formula, space group, functional, bulk modulus [GPa]
ordered Ta₂CSi₀.₅Ge₀.₅, "P6̄m2, hexagonal", PET-OMat-S (machine-learned potential), 209